According to r²SCAN+rVV10, a P atom (bonded to 3 O and C) of intact adsorbed BuPO3H2 on uncovered (110) face of molybdenum (surface coverage 0.65 nm⁻²) has a shortest bond length P-O of 1.53 Å, a longest bond length P-O of 1.56 Å, a bond length P-C of 1.77 Å and a height above the adsorbate-free surface's top heavy atom of 3.2 Å.